Computed values

cubic FeRu16Si15 [Fm-3m] / DFT (r2SCAN) / site magnetic moment (max.): 3.27 μB / μ0M: 0.10 T
cubic Ta3Co [Pm-3n] / DFT (r2SCAN) / site magnetic moment (max.): 0.94 μB / μ0M: 0.00 T / modulus of the electron spin polarization P(EF): 0.00 % / energy gain of the FM state over the most stable alternative spin configuration: -4 meV per magnetic atom